Simulation summary

Within HSE, Cl on O's site next to F on O's site in α-Al2O3 (space group R-3c) (charge +1, spin 1/2, about C1 symmetry) (remark: this charge is never the stable one) is found to have a total aluminum spin population of 0.53 electrons, a total chlorine spin population of 0.02 electrons, a total fluorine spin population of 0.15 electrons and a total oxygen spin population of 0.30 electrons.